## yttrium iridium phosphide YIrP in P$\bar{6}$m2
vdW-DF2 results
formation energy per atom: -1.11 eV/atom